Simulation summary

- SiO2 on 4H-SiC(11-20), C atom (bonded to 3 Si at 1.77 to 1.78 Å; 2.1 Å from the defect's centre; 2.0 Å into the 4H-SiC from the interface) at a Si vacancy (charge -3; spin moment 1 μB; 3.8 Å into the 4H-SiC from the interface) in a stack: HSE06 (remark: one small model of the interface) IAO atomic charge of carbon in the electronic ground state -1.21 e